Ga2InCd3Sb3S3 (space group No. 8); optB88-vdW (remark: doubtful: it includes the strain energy of another functional's geometry); mixing energy relative to CdGaSbS and CdInSbS in the R3m structure -0.911 meV atom⁻¹